DFT results

Ta diffusion along the Σ3 (111)[1-10] symmetric tilt grain boundary in bcc Mo was studied in DFT (r2SCAN) (remark: this method missed its lab check), where its segregation energy from the energetically most favorable site in bulk molybdenum (negative if exothermic) equals 0.03 eV.